formula; symmetry; case; method; remark; result
V3WCr; C2/m, monoclinic; (001) facet, film thickness 5.8 Å; PET-OMat-S (machine-learned potential); -; surface energy 2.85 J/m2
PtTeCl2; P-1, triclinic; -; SCAN+rVV10; doubtful; hole mass (harmonic mean over directions) 1.242 m_e
Sc4Co6InGa; P-3m1, trigonal; -; PBEsol+SOC; -; largest orbital moment on one atom, in size 0.027 μB
SrB2PtO6; R-3, rhombohedral; In at the B position, 1 in every 8 substituted; optB86b-vdW; -; "calculated widest gap near the Fermi level 1.994 eV; calculated gap between filled and empty levels 1.994 eV"
SnHgS2; P3m1, trigonal; As at the S position (site 1 of 2), 1 in every 18 substituted; optB86b-vdW; doubtful: it includes the strain energy of another functional's geometry; substitution energy 1.73 eV
Sc3In2Se6; C2/m, monoclinic; -; r2SCAN+SOC; doubtful: it includes the strain energy of another functional's geometry; formation energy -1.46 eV/atom
Mn2CoB2; Cmmm, orthorhombic; Ni at the Co position, 1 in every 6 substituted; DFT (r2SCAN); -; "lattice constant a 2.936 Å; lattice constant b 10.56 Å; lattice constant c 2.976 Å; mean distance from the doped site to its 2 nearest neighbours 2.144 Å; change in volume per atom 0.562 %"
NaSrGaF6; P312, trigonal; neutral F monovacancy, 27-site supercell; DFT-PBEsol; -; "calculated widest gap near the Fermi level 3.992 eV; calculated gap between filled and empty levels 0.478 eV"
LaY2AlC; P4/mmm, tetragonal; neutral Al antisite on the La site, 40-site supercell; DFT (r2SCAN); -; density of states within about 0.4 eV of the Fermi level 0.447 states/eV per atom
SrVO3; P21/m, monoclinic; (010) facet, film thickness 4.0 Å; DFT (r2SCAN); -; surface energy 0.66 J/m2
TaSn3SSe7; Pm, monoclinic; free-standing 2D crystal, 2-layer stack; BEEF-vdW; -; density of states within about 0.2 eV of the Fermi level 0.166 states/eV per atom
ordered Ge1.5Si0.5C; P1, triclinic; -; DFT-PBEsol; -; volume 14.6 Å³/atom